Relaxed structures from a DFT study of Nb on Al's site in Al7BN8 (Cm)

They can include metastable forms and reference structures, such as a clean host or a free molecule. Learned potentials proposed many of the starting structures, and made any amorphous part.

A periodic cell (Al41B6N48Nb, charge -3, atomic moments summing to 0.7 μB), relaxed in r2SCAN with forces of up to 0.40 eV/Å left:
96
Lattice="9.7657 0 0.0055 4.8829 -9.1373 0.0027 -0.0177 0 -10.5579" pbc="T T T"
Al 5.007 -0.046 -10.551
Al 4.988 -6.07 -10.547
Al 4.872 -3.055 -10.547
N 7.98 -3.086 -10.485
Al 9.849 -3.03 -10.521
N 10.307 -7.606 -9.651
Al 12.235 -7.589 -9.697
Al 2.497 -4.593 -9.696
N 5.436 -7.622 -9.616
N 10.388 -4.558 -9.638
N 5.488 -4.544 -9.625
N 5.484 -1.561 -9.604
Al 7.363 -1.586 -9.591
Al 2.47 -1.498 -9.623
N 10.355 -1.483 -9.612
Nb 7.537 -7.48 -9.51
Al 7.408 -4.651 -9.541
N 12.777 -7.49 -7.862
N 3.038 -4.68 -7.866
Al 9.771 -4.562 -7.873
Al 4.926 -7.575 -7.825
Al 9.826 -7.568 -7.826
Al 4.958 -4.567 -7.844
N 7.91 -1.579 -7.756
Al 4.934 -1.495 -7.83
Al 9.819 -1.526 -7.827
N 3.019 -1.438 -7.77
N 7.887 -4.236 -7.69
N 7.937 -7.903 -7.573
B 12.226 -6.066 -7.064
Al 7.413 -6.023 -7.097
N 10.419 -9.11 -6.981
N 5.54 -6.074 -6.962
N 10.581 -6.058 -7.034
Al 2.491 -3.097 -6.963
N 10.415 -3.051 -6.987
N 5.677 -3.004 -6.986
B 7.347 -2.973 -6.951
N 0.799 -0.009 -6.985
Al 12.258 -9.078 -6.946
B 2.452 -0.066 -6.923
N 12.725 -6.084 -5.607
N 7.87 -2.982 -5.358
Al 9.773 -9.121 -5.252
N 8.028 -6.07 -5.307
Al 9.913 -6.076 -5.262
Al 9.773 -3.05 -5.258
N 2.981 -0.064 -5.348
Al 4.991 -9.133 -5.23
N 12.887 -9.075 -5.207
Al 4.827 -6.08 -5.223
N 3.12 -3.099 -5.225
Al 4.991 -3.032 -5.24
N 5.521 -7.601 -4.369
Al 7.391 -7.579 -4.408
N 10.398 -7.618 -4.357
N 5.515 -4.561 -4.367
Al 7.383 -4.577 -4.404
N 10.405 -4.543 -4.351
Al 12.328 -7.485 -4.271
Al 2.565 -4.685 -4.279
Al 2.483 -1.603 -4.334
N 5.491 -1.487 -4.337
N 10.366 -1.548 -4.333
Al 7.375 -1.449 -4.322
Al 4.861 -7.555 -2.61
Al 9.872 -7.606 -2.578
N 7.945 -7.489 -2.576
N 7.94 -4.684 -2.587
Al 4.862 -4.614 -2.608
Al 9.87 -4.566 -2.579
Al 4.931 -1.559 -2.562
Al 9.814 -1.49 -2.553
N 3.02 -1.6 -2.515
N 7.909 -1.467 -2.482
N 12.75 -7.959 -2.406
N 2.983 -4.227 -2.411
Al 12.351 -6.091 -1.903
B 7.37 -6.066 -1.802
N 5.521 -9.092 -1.719
Al 7.363 -9.099 -1.735
N 5.736 -6.084 -1.736
N 10.472 -6.086 -1.733
N 5.527 -3.083 -1.715
Al 7.371 -3.11 -1.678
B 2.456 -2.979 -1.687
N 10.553 -2.999 -1.703
B 7.337 -0.077 -1.694
N 5.686 -0.044 -1.726
N 7.942 -5.99 -0.351
N 2.989 -3.009 -0.081
N 7.85 -0.056 -0.069
Al 14.637 -9.131 0.009
N 12.892 -6.095 -0.048
Al 9.804 -6.04 -0.014
N 3.17 -0.086 -0.042

A periodic cell (Al104B15N120Nb, charge +2), relaxed in r2SCAN with forces of up to 0.14 eV/Å left:
240
Lattice="9.7746 -9.1373 5.2844 -9.7746 -9.1373 -5.2844 4.8652 -9.1373 -10.5552" pbc="T T T"
N -1.673 -16.46 -13.24
Al 0.067 -22.863 -13.139
Al 0.072 -19.787 -13.115
Al -4.815 -16.753 -13.08
Al 0.074 -13.653 -13.129
N -1.891 -19.695 -13.019
N 0.803 -21.321 -12.286
N 0.628 -18.244 -12.293
N -4.218 -15.226 -12.275
N 0.848 -15.172 -12.28
Al -2.387 -15.069 -12.239
B -2.577 -18.688 -12.052
N 2.967 -21.326 -10.674
N -1.944 -18.348 -10.698
N 2.973 -15.221 -10.673
N -1.915 -12.172 -10.68
Al -0.014 -18.285 -10.57
Al -4.899 -15.223 -10.552
Al -0.016 -12.17 -10.556
N 3.131 -24.372 -10.53
Al 0.119 -21.334 -10.527
N 3.116 -18.273 -10.539
N -1.756 -15.225 -10.534
Al 0.125 -15.216 -10.532
N 3.13 -12.172 -10.529
N 0.583 -16.784 -9.654
Al 2.478 -16.783 -9.65
Al -2.412 -16.721 -9.658
N 5.504 -25.91 -9.621
Al 2.479 -22.877 -9.641
N 5.507 -22.815 -9.633
N 0.596 -19.774 -9.645
Al 2.483 -19.765 -9.646
N 5.487 -19.819 -9.639
N -4.284 -16.733 -9.649
N 5.485 -16.726 -9.639
N -4.275 -13.729 -9.643
Al -2.393 -13.726 -9.632
N 0.603 -13.67 -9.636
Al 2.484 -13.666 -9.645
N 5.49 -13.729 -9.634
N 0.6 -10.677 -9.633
Al 2.469 -10.691 -9.645
N 5.493 -10.629 -9.628
Al 4.945 -22.845 -7.853
Al 0.076 -19.81 -7.857
Al 4.946 -19.778 -7.861
Al 9.835 -19.787 -7.851
Al 4.943 -16.766 -7.864
Al 0.061 -16.743 -7.866
Al 9.832 -16.737 -7.854
Al -4.815 -13.694 -7.863
Al 0.066 -13.717 -7.858
Al 4.938 -13.714 -7.859
Al -4.806 -10.681 -7.879
Al 4.91 -10.72 -7.864
Al 0.062 -10.649 -7.858
N 3.039 -22.976 -7.801
N 7.927 -22.615 -7.788
N 7.916 -19.888 -7.801
N 3.028 -19.673 -7.806
N 3.024 -16.878 -7.809
N -1.856 -16.635 -7.82
N 7.915 -16.621 -7.8
N 7.922 -13.85 -7.804
N -1.85 -13.831 -7.799
N 3.026 -13.58 -7.801
N -6.725 -10.793 -7.818
N 3.021 -10.787 -7.802
N -1.853 -10.533 -7.802
N 3.06 -7.509 -7.795
N 0.66 -21.322 -6.996
Al 2.499 -21.321 -6.985
N 5.702 -21.31 -7.02
B 7.34 -21.272 -7.001
N 10.432 -21.29 -6.982
N 0.817 -18.274 -7.022
B 2.446 -18.274 -7.007
N 5.535 -18.27 -6.997
Al 7.374 -18.259 -6.979
N 10.593 -18.262 -7.005
N -4.067 -15.229 -7.024
B -2.438 -15.228 -7.005
N 0.65 -15.233 -7.002
Al 2.489 -15.233 -6.991
N 5.701 -15.236 -7.018
B 7.332 -15.249 -7
N 10.423 -15.23 -6.983
Al 7.366 -12.273 -6.952
B -7.315 -12.192 -7.011
N -4.228 -12.181 -6.996
Al -2.387 -12.183 -6.984
N 0.812 -12.183 -7.015
B 2.436 -12.19 -6.998
N 5.532 -12.203 -6.991
N 5.723 -9.208 -6.977
N -4.061 -9.14 -7.044
B -2.426 -9.142 -7.02
N 0.646 -9.138 -6.99
Al 2.479 -9.147 -6.978
N 2.978 -18.276 -5.406
N 12.749 -18.269 -5.385
N -1.907 -15.234 -5.408
N 7.86 -15.237 -5.398
N -6.785 -12.191 -5.396
N 2.969 -12.178 -5.406
N -1.928 -9.147 -5.4
N 2.979 -6.095 -5.4
N 3.139 -21.326 -5.262
Al 5.016 -21.317 -5.263
Al 0.131 -18.272 -5.264
Al 4.878 -18.276 -5.284
N 8.017 -18.271 -5.255
Al 9.89 -18.269 -5.252
Al -0.01 -15.232 -5.287
N 3.133 -15.227 -5.266
Al 5.01 -15.232 -5.264
Al 9.758 -15.236 -5.27
Al -4.883 -12.198 -5.281
N -1.756 -12.188 -5.257
Al 0.119 -12.185 -5.261
Al 4.864 -12.195 -5.274
N -6.576 -9.208 -5.284
Al -4.648 -9.167 -5.282
Al -0.018 -9.142 -5.276
N 3.118 -9.141 -5.255
Al 0.131 -6.086 -5.259
N 8.012 -12.206 -5.24
Al 4.975 -9.153 -5.208
N 0.619 -19.818 -4.36
Al 2.498 -19.835 -4.386
N 5.498 -19.771 -4.365
Al 7.379 -19.759 -4.366
Al -2.389 -16.782 -4.369
N 5.495 -16.778 -4.364
Al 7.376 -16.787 -4.367
N 0.619 -16.725 -4.361
Al 2.497 -16.72 -4.389
Al 12.255 -16.722 -4.352
N -4.269 -13.687 -4.36
Al -2.389 -13.683 -4.372
N 0.606 -13.734 -4.366
Al 2.483 -13.734 -4.394
N 5.498 -13.685 -4.364
Al 7.378 -13.699 -4.353
Al -7.282 -10.691 -4.351
Al -2.381 -10.711 -4.354
N 0.597 -10.638 -4.356
Al 2.475 -10.631 -4.366
Nb -7.168 -7.569 -4.409
N -4.269 -7.579 -4.408
Al -2.358 -7.577 -4.386
N 0.597 -7.64 -4.361
Al 2.479 -7.646 -4.365
N 0.616 -4.54 -4.36
Al 2.496 -4.534 -4.368
N 10.385 -16.727 -4.346
N 10.38 -13.741 -4.349
Al 7.366 -10.752 -4.305
N -4.279 -10.7 -4.34
N 5.49 -10.703 -4.344
Al 0.077 -16.76 -2.591
Al 9.84 -16.765 -2.572
Al 4.972 -16.734 -2.594
N 3.036 -13.824 -2.553
Al 0.065 -13.682 -2.594
Al 4.962 -13.706 -2.594
Al 9.848 -13.697 -2.571
Al 0.072 -10.668 -2.575
Al 4.948 -10.649 -2.565
Al 0.068 -7.599 -2.58
Al 4.956 -7.623 -2.576
Al -4.672 -7.542 -2.594
Al 0.088 -4.574 -2.58
N -1.832 -16.872 -2.52
N 7.925 -16.879 -2.519
N 3.045 -16.615 -2.522
N -1.846 -13.582 -2.52
N 7.931 -13.58 -2.515
N -1.849 -10.786 -2.515
N 7.93 -10.791 -2.5
N 3.035 -10.53 -2.529
N 3.039 -7.738 -2.53
N -1.862 -7.479 -2.53
N -1.824 -4.675 -2.516
N 3.041 -4.439 -2.52
Al 2.514 -18.296 -1.764
B 2.455 -15.185 -1.816
N 0.682 -18.265 -1.706
Al -2.382 -15.231 -1.707
N 0.839 -15.22 -1.746
N 5.559 -15.218 -1.738
Al 7.403 -15.225 -1.712
N 10.601 -15.235 -1.731
B 12.227 -15.226 -1.705
B -2.427 -12.187 -1.715
N 0.662 -12.185 -1.717
Al 2.5 -12.171 -1.714
N 5.712 -12.184 -1.733
B 7.346 -12.184 -1.704
Al -2.379 -9.135 -1.706
N 0.82 -9.133 -1.741
B 2.453 -9.13 -1.724
N 5.546 -9.136 -1.717
Al 7.386 -9.135 -1.696
B -2.407 -6.051 -1.706
N 0.661 -6.09 -1.718
Al 2.502 -6.094 -1.707
Al -2.37 -3.027 -1.702
N 0.835 -3.037 -1.735
N 3.032 -15.12 -0.201
N 7.874 -12.175 -0.114
N 2.987 -9.124 -0.132
Al 0.113 -15.181 -0.005
Al 4.978 -15.172 -0.019
N 8.022 -15.215 0.021
Al 0 -12.171 -0.001
Al 5.033 -12.156 0.023
Al 9.774 -12.178 0.004
N 3.154 -12.146 0.007
Al 0.131 -9.133 0.017
Al 4.887 -9.127 0.001
N 8.03 -9.131 0.025
Al 0.005 -6.091 0.001
N 3.144 -6.096 0.015
Al 5.021 -6.096 0.021
Al 0.135 -3.055 0.016
Al -0.02 -0.031 -0.018
N 5.519 -13.703 0.933
Al 7.41 -13.719 0.927
Al 2.514 -13.579 0.939
Al 2.504 -10.659 0.908
N 5.512 -10.618 0.927
Al 7.392 -10.616 0.919
Al 2.501 -7.581 0.909
N 5.507 -7.637 0.925
Al 2.503 -4.621 0.91
Al 9.856 -10.646 2.698
N 7.946 -10.52 2.765
B 7.35 -9.128 3.558

A periodic cell (Al104B15N120Nb, atomic moments summing to 1.4 μB), relaxed in r2SCAN with forces of up to 0.14 eV/Å left:
240
Lattice="9.7746 -9.1373 5.2844 -9.7746 -9.1373 -5.2844 4.8652 -9.1373 -10.5552" pbc="T T T"
Al 0.061 -22.856 -13.134
Al 0.063 -19.792 -13.131
N -1.851 -19.684 -13.079
Al 0.069 -16.759 -13.074
Al -4.819 -16.741 -13.129
Al 0.052 -13.694 -13.135
N -1.826 -16.916 -12.836
N 0.812 -21.324 -12.286
N 0.657 -18.291 -12.254
N -4.232 -15.224 -12.267
N 0.813 -15.215 -12.277
B -2.444 -18.259 -12.191
Al -2.392 -15.205 -12.21
N 2.97 -21.319 -10.674
N 2.968 -15.226 -10.673
N -1.914 -12.176 -10.673
N -1.918 -18.299 -10.613
Al -4.899 -15.227 -10.552
Al 4.867 -15.226 -10.55
Al -0.013 -12.179 -10.554
N 3.127 -24.358 -10.536
Al 0.121 -21.322 -10.529
Al -0.017 -18.282 -10.539
N 3.128 -18.271 -10.527
N -1.758 -15.209 -10.49
Al 0.117 -15.223 -10.518
N 3.127 -12.179 -10.532
N 5.456 -25.903 -9.631
Al 2.487 -22.874 -9.642
N 5.49 -22.809 -9.631
N 0.609 -19.777 -9.627
Al 2.488 -19.765 -9.641
N 5.486 -19.817 -9.632
N 0.603 -16.776 -9.63
Al 2.484 -16.782 -9.641
N -4.278 -16.722 -9.63
Al -2.396 -16.716 -9.623
N 5.487 -16.722 -9.632
N -4.282 -13.727 -9.633
Al -2.401 -13.721 -9.622
N 0.608 -13.673 -9.63
Al 2.487 -13.667 -9.641
N 5.487 -13.73 -9.632
N 0.607 -10.681 -9.636
Al 2.488 -10.687 -9.643
N 5.494 -10.633 -9.633
Al 4.952 -22.855 -7.854
Al 0.069 -19.811 -7.851
Al 4.951 -19.782 -7.853
Al 4.951 -16.761 -7.854
Al 0.068 -16.738 -7.851
Al -4.819 -13.694 -7.856
Al 0.07 -13.711 -7.853
Al 4.953 -13.691 -7.852
Al -4.816 -10.677 -7.87
Al 0.073 -10.643 -7.858
N 3.034 -22.969 -7.797
N 7.911 -22.707 -7.787
N 7.916 -19.915 -7.792
Al 9.834 -19.805 -7.849
N 3.035 -19.672 -7.798
N 3.033 -16.875 -7.799
Al 9.836 -16.739 -7.849
N -1.849 -16.622 -7.784
N 7.919 -16.625 -7.794
N -1.847 -13.824 -7.786
N 7.918 -13.835 -7.793
N 3.036 -13.576 -7.8
N -6.733 -10.81 -7.83
N 3.038 -10.778 -7.8
Al 4.958 -10.664 -7.85
N -1.843 -10.533 -7.801
N 3.033 -7.485 -7.791
N 0.656 -21.322 -6.989
Al 2.496 -21.322 -6.984
N 5.699 -21.317 -7.01
B 7.328 -21.31 -6.986
N 10.419 -21.318 -6.986
N 0.818 -18.274 -7.012
B 2.449 -18.275 -6.997
N 5.539 -18.271 -6.99
Al 7.379 -18.269 -6.975
N 10.586 -18.272 -7.007
N -4.065 -15.226 -7.012
B -2.433 -15.226 -6.988
N 0.657 -15.225 -6.993
Al 2.497 -15.226 -6.985
N 5.704 -15.227 -7.012
B 7.334 -15.229 -6.992
N 10.424 -15.228 -6.986
B -7.318 -12.198 -7.011
N -4.228 -12.181 -6.995
Al -2.386 -12.176 -6.979
N 0.821 -12.176 -7.016
B 2.452 -12.174 -7.001
N 5.542 -12.179 -6.99
Al 7.383 -12.187 -6.972
N -4.046 -9.138 -7.046
B -2.425 -9.134 -7.015
N 0.654 -9.134 -6.986
Al 2.496 -9.133 -6.978
N 5.701 -9.137 -6.986
N 2.978 -18.274 -5.403
N 12.746 -18.273 -5.393
N -1.904 -15.226 -5.393
N 7.866 -15.23 -5.394
N -6.785 -12.212 -5.411
N 2.977 -12.171 -5.41
N -1.927 -9.129 -5.395
N 2.976 -6.09 -5.396
N 3.133 -21.327 -5.261
Al 5.009 -21.319 -5.254
Al 0.129 -18.272 -5.254
Al 4.878 -18.272 -5.275
N 8.022 -18.271 -5.251
Al -0.006 -15.226 -5.277
N 3.136 -15.225 -5.261
Al 5.013 -15.225 -5.256
Al 9.766 -15.229 -5.27
Al -4.885 -12.192 -5.279
N -1.745 -12.182 -5.257
Al 0.13 -12.176 -5.26
Al 4.878 -12.181 -5.275
N -6.553 -9.285 -5.349
Al -4.685 -9.185 -5.291
Al -9.768 -9.132 -5.281
Al -0.017 -9.129 -5.274
N 3.129 -9.132 -5.25
Al 0.113 -6.093 -5.253
Al 9.899 -18.27 -5.248
N 8.018 -12.186 -5.245
Al 5.005 -9.136 -5.237
N 0.612 -19.822 -4.358
Al 2.492 -19.836 -4.381
N 5.498 -19.77 -4.36
Al 7.379 -19.758 -4.362
Al -2.386 -16.782 -4.362
N 5.5 -16.774 -4.36
Al 7.38 -16.782 -4.364
N 0.615 -16.723 -4.358
Al 2.497 -16.716 -4.372
Al 12.274 -16.714 -4.357
N -4.268 -13.684 -4.357
Al -2.388 -13.671 -4.366
N 0.61 -13.724 -4.366
Al 2.49 -13.724 -4.392
N 5.502 -13.678 -4.359
Al 7.381 -13.678 -4.36
Al -7.273 -10.684 -4.367
Al -2.372 -10.7 -4.355
N 0.608 -10.627 -4.358
Al 2.492 -10.622 -4.365
N -4.361 -7.598 -4.356
Al -2.428 -7.578 -4.362
N 0.608 -7.636 -4.355
Al 2.49 -7.642 -4.362
N 0.606 -4.545 -4.356
Al 2.489 -4.538 -4.367
N 10.388 -16.724 -4.349
N 10.381 -13.733 -4.347
N -4.246 -10.708 -4.348
N 5.488 -10.69 -4.345
Al 7.37 -10.711 -4.334
Nb -7.044 -7.633 -4.34
Al 0.082 -16.756 -2.578
Al 9.85 -16.761 -2.572
Al 4.957 -16.737 -2.583
N 3.039 -13.79 -2.569
Al 0.07 -13.679 -2.587
Al 4.958 -13.709 -2.585
Al 9.843 -13.694 -2.57
Al 0.08 -10.665 -2.576
Al 4.953 -10.644 -2.57
Al 0.063 -7.6 -2.58
Al 4.957 -7.622 -2.57
Al 0.073 -4.58 -2.576
N -1.837 -16.875 -2.52
N 7.933 -16.873 -2.52
N 3.046 -16.634 -2.535
N -1.843 -13.575 -2.522
N 7.927 -13.579 -2.512
N -1.834 -10.785 -2.515
N 7.925 -10.79 -2.5
N 3.038 -10.519 -2.521
N 3.039 -7.735 -2.519
N -1.862 -7.487 -2.524
N -1.842 -4.691 -2.517
N 3.039 -4.452 -2.524
Al 2.505 -18.298 -1.756
N 0.819 -15.209 -1.754
N 0.669 -18.273 -1.715
Al -2.376 -15.226 -1.704
N 5.552 -15.225 -1.725
Al 7.389 -15.227 -1.703
N 10.589 -15.227 -1.723
B 12.223 -15.228 -1.708
B 2.449 -15.145 -1.749
B -2.424 -12.184 -1.715
N 0.665 -12.176 -1.714
Al 2.505 -12.165 -1.707
N 5.709 -12.18 -1.73
B 7.341 -12.181 -1.707
Al -2.374 -9.143 -1.696
N 0.822 -9.128 -1.734
B 2.455 -9.127 -1.718
N 5.546 -9.134 -1.708
Al 7.387 -9.136 -1.69
B -2.427 -6.082 -1.711
N 0.657 -6.093 -1.713
Al 2.499 -6.093 -1.699
Al -2.381 -3.042 -1.701
N 0.827 -3.047 -1.736
N 2.997 -15.054 -0.263
N 7.868 -12.182 -0.11
N 2.986 -9.124 -0.119
Al 0.143 -15.218 0.014
Al 4.879 -15.183 -0.016
N 8.003 -15.233 0.034
Al 0.003 -12.178 0.002
Al 5.021 -12.17 0.027
Al 9.766 -12.183 0.01
N 3.147 -12.143 0.02
Al 0.137 -9.132 0.026
Al 4.886 -9.132 0.009
N 8.027 -9.136 0.033
N 3.143 -6.096 0.024
Al 5.02 -6.093 0.029
Al 0.136 -3.045 0.023
N 5.508 -13.717 0.931
Al 7.385 -13.732 0.923
Al 2.504 -13.626 0.909
Al 2.501 -10.669 0.918
N 5.508 -10.627 0.928
Al 7.388 -10.624 0.923
Al 2.503 -7.579 0.918
N 5.508 -7.638 0.928
Al 2.502 -4.613 0.917
Al 9.85 -10.649 2.706
N 7.935 -10.533 2.765
B 7.351 -9.134 3.567

A periodic cell (Al104B15N120Nb, charge -2, atomic moments summing to 1.4 μB), relaxed in r2SCAN with forces of up to 0.15 eV/Å left:
240
Lattice="9.7746 -9.1373 5.2844 -9.7746 -9.1373 -5.2844 4.8652 -9.1373 -10.5552" pbc="T T T"
Al -0.029 -13.735 -13.163
Al 0.062 -22.853 -13.141
Al 0.052 -19.785 -13.143
N -1.851 -19.742 -13.09
Al -4.787 -16.732 -13.147
Al 0.011 -16.714 -13.096
N -1.84 -17.033 -12.759
Al -2.353 -15.195 -12.405
N 0.813 -21.322 -12.295
N 0.65 -18.275 -12.279
N -4.227 -15.216 -12.275
N 0.842 -15.212 -12.277
B -2.453 -18.284 -12.179
N 2.974 -21.315 -10.686
N 2.98 -15.227 -10.676
N 3.134 -24.355 -10.551
N -1.929 -18.336 -10.582
Al -0.032 -18.281 -10.566
Al -4.882 -15.222 -10.575
N -1.769 -15.202 -10.573
Al -0.027 -12.176 -10.571
N -1.924 -12.132 -10.632
Al 0.119 -21.322 -10.539
N 3.125 -18.268 -10.543
Al 0.097 -15.216 -10.547
N 3.121 -12.184 -10.547
Al 2.504 -22.875 -9.65
Al 2.486 -19.763 -9.658
N 0.592 -16.773 -9.651
Al 2.472 -16.779 -9.661
Al -2.397 -16.705 -9.683
Al -2.403 -13.724 -9.675
Al 2.479 -13.672 -9.658
Al 2.49 -10.688 -9.66
N 5.433 -25.92 -9.645
N 5.483 -22.809 -9.632
N 0.607 -19.776 -9.641
N 5.481 -19.813 -9.634
N -4.283 -16.723 -9.645
N 5.49 -16.725 -9.639
N -4.286 -13.719 -9.643
N 0.602 -13.671 -9.643
N 5.488 -13.733 -9.64
N 0.61 -10.679 -9.646
N 5.484 -10.646 -9.641
Al 4.972 -22.844 -7.854
Al 0.066 -19.813 -7.866
Al 4.942 -19.769 -7.856
Al 9.822 -19.811 -7.856
Al 4.943 -16.754 -7.864
Al 0.057 -16.736 -7.874
Al 9.837 -16.74 -7.857
Al -4.819 -13.692 -7.87
Al 0.058 -13.71 -7.872
Al 4.946 -13.692 -7.864
Al -4.831 -10.667 -7.867
Al 4.956 -10.67 -7.857
Al 0.072 -10.64 -7.871
N 3.037 -22.967 -7.803
N 7.912 -19.846 -7.791
N 3.023 -19.664 -7.812
N 3.025 -16.873 -7.819
N -1.859 -16.617 -7.814
N 7.918 -16.609 -7.799
N -1.858 -13.826 -7.812
N 7.917 -13.848 -7.799
N 3.03 -13.577 -7.816
N -6.744 -10.812 -7.838
N 3.031 -10.781 -7.812
N -1.844 -10.521 -7.797
N 3.038 -7.482 -7.79
N 7.868 -22.512 -7.694
N 0.659 -21.321 -7.001
Al 2.502 -21.323 -6.994
N 5.669 -21.277 -6.998
B 7.326 -21.262 -6.972
N 10.405 -21.334 -7.005
N 0.807 -18.272 -7.029
B 2.443 -18.278 -7.015
N 5.53 -18.254 -6.992
N 10.584 -18.273 -7.015
Al 7.374 -18.24 -6.974
N -4.069 -15.226 -7.026
B -2.437 -15.226 -7.015
N 0.647 -15.224 -7.011
Al 2.487 -15.226 -7.006
N 5.699 -15.225 -7.02
B 7.34 -15.227 -7.007
N 10.426 -15.228 -6.996
B -7.318 -12.193 -7.018
N -4.233 -12.178 -7.004
Al -2.391 -12.176 -6.996
N 0.813 -12.175 -7.03
B 2.448 -12.168 -7.016
N 5.535 -12.19 -6.992
Al 7.38 -12.205 -6.978
N 5.68 -9.159 -6.984
N -4.046 -9.137 -7.041
B -2.429 -9.133 -7.011
N 0.659 -9.135 -6.995
Al 2.506 -9.13 -6.984
N 2.969 -18.277 -5.427
N 12.747 -18.28 -5.411
N -1.914 -15.227 -5.409
N 7.872 -15.228 -5.399
N -6.792 -12.216 -5.419
N 2.97 -12.17 -5.43
N -6.578 -9.275 -5.353
N -1.912 -9.131 -5.399
N 2.983 -6.092 -5.402
N 3.123 -21.323 -5.264
Al 5.001 -21.306 -5.254
Al 0.118 -18.273 -5.271
Al 4.871 -18.262 -5.278
Al 9.901 -18.266 -5.255
Al -0.015 -15.226 -5.294
N 3.128 -15.226 -5.285
Al 5.007 -15.226 -5.263
Al 9.775 -15.23 -5.275
Al -4.895 -12.188 -5.286
N -1.753 -12.18 -5.27
Al 0.12 -12.175 -5.275
Al 4.871 -12.188 -5.28
Al -4.728 -9.183 -5.291
Al -0.011 -9.13 -5.281
Al 0.117 -6.096 -5.259
N 8.02 -18.254 -5.247
N 8.014 -12.198 -5.245
N 3.125 -9.139 -5.249
Al 5.002 -9.144 -5.242
N 0.607 -19.82 -4.37
Al 2.487 -19.832 -4.385
N 5.485 -19.755 -4.354
Al -2.391 -16.784 -4.374
N 5.502 -16.767 -4.362
Al 7.379 -16.771 -4.36
N 0.605 -16.724 -4.381
Al 2.489 -16.723 -4.396
N 10.404 -16.723 -4.356
Al 12.302 -16.714 -4.365
N -4.273 -13.686 -4.368
Al -2.392 -13.67 -4.378
N 0.6 -13.724 -4.386
Al 2.48 -13.721 -4.419
N 5.501 -13.684 -4.363
Al 7.378 -13.686 -4.36
N 10.389 -13.731 -4.356
Al -7.277 -10.662 -4.376
N -4.248 -10.71 -4.36
Al -2.381 -10.694 -4.366
N 0.607 -10.633 -4.364
Al 2.491 -10.63 -4.363
N -4.339 -7.621 -4.371
Al -2.441 -7.583 -4.367
N 0.616 -7.638 -4.361
Al 2.497 -7.641 -4.37
N 0.611 -4.546 -4.365
Al 2.495 -4.542 -4.377
Al 7.37 -19.737 -4.349
N 5.476 -10.701 -4.343
Al 7.36 -10.729 -4.326
Nb -6.977 -7.502 -4.268
Al 0.079 -16.757 -2.593
Al 9.856 -16.759 -2.581
N 3.044 -16.663 -2.589
Al 4.948 -16.734 -2.58
N 3.034 -13.776 -2.623
Al 0.066 -13.682 -2.6
Al 4.948 -13.72 -2.583
Al 9.848 -13.697 -2.579
Al 0.079 -10.673 -2.58
Al 4.944 -10.656 -2.567
Al 0.066 -7.603 -2.588
Al 4.961 -7.625 -2.585
Al 0.076 -4.582 -2.584
N -1.842 -16.877 -2.536
N 7.937 -16.869 -2.52
N -1.848 -13.573 -2.538
N 7.929 -13.586 -2.515
N -1.834 -10.783 -2.526
N 7.921 -10.802 -2.499
N 3.03 -10.534 -2.512
N 3.044 -7.74 -2.527
N -1.848 -7.491 -2.535
N -1.829 -4.692 -2.526
N 3.039 -4.456 -2.532
N 0.802 -15.21 -1.782
B 2.446 -15.137 -1.789
N 0.659 -18.277 -1.735
Al 2.499 -18.288 -1.744
Al -2.369 -15.226 -1.713
N 5.546 -15.228 -1.71
Al 7.378 -15.229 -1.695
N 10.591 -15.227 -1.73
B 12.233 -15.232 -1.718
B -2.425 -12.181 -1.723
N 0.661 -12.182 -1.72
Al 2.504 -12.199 -1.683
N 5.705 -12.186 -1.729
B 7.34 -12.185 -1.703
Al -2.387 -9.135 -1.713
N 0.823 -9.134 -1.741
B 2.456 -9.142 -1.719
N 5.542 -9.137 -1.718
Al 7.383 -9.135 -1.712
B -2.43 -6.08 -1.719
N 0.664 -6.096 -1.721
Al 2.505 -6.098 -1.709
Al -2.399 -3.054 -1.717
N 0.825 -3.049 -1.746
N 2.999 -15.035 -0.395
N 7.879 -12.184 -0.117
N 2.98 -9.14 -0.123
Al 0.021 -18.27 -0.005
Al 0.174 -15.228 0.018
Al 4.838 -15.175 0.027
N 8.012 -15.236 0.035
Al 0.018 -12.188 0.005
Al 4.998 -12.18 0.032
Al 9.771 -12.183 -0.001
Al 0.136 -9.136 0.017
Al 4.879 -9.138 0
N 8.017 -9.136 0.016
Al 0.005 -6.092 -0.003
N 3.14 -6.101 0.018
Al 5.016 -6.094 0.016
Al 0.133 -3.049 0.011
N 3.13 -12.195 0.05
N 5.529 -13.697 0.924
Al 7.382 -13.733 0.921
Al 2.5 -10.704 0.927
N 5.504 -10.626 0.918
Al 7.381 -10.63 0.909
Al 2.504 -7.589 0.911
N 5.502 -7.639 0.917
Al 2.503 -4.612 0.909
Al 2.536 -13.774 0.995
Al 9.844 -10.651 2.696
N 7.928 -10.541 2.751
B 7.349 -9.139 3.56
